DFT results

At the DFT-r2SCAN level, monoclinic Sr6MgRu2O12 (#12) shows a net magnetic moment μ of 0.00 Bohr magnetons per atom.
According to DFT-r2SCAN, Ti5CuGa3 (P63/mcm) has a volume dependence of the magnetic moment, ∂ln m/∂ln V of 4.09 and a modulus of hydrostatic compression of 123 GPa.
According to DFT-r2SCAN, triclinic Cs2Ru(NO)(C2O4)Cl3 (#2) has an atomic volume of 21.4 Å³ per atom.
According to DFT-r2SCAN, orthorhombic EuPdIn (#62) has a rigidity modulus of 23.5 GPa, an E-modulus of 63.1 GPa, a transverse contraction ratio of 0.34, a density of 8.73 g/cm^3, a modulus of hydrostatic compression of 66.3 GPa and an AU of 0.74.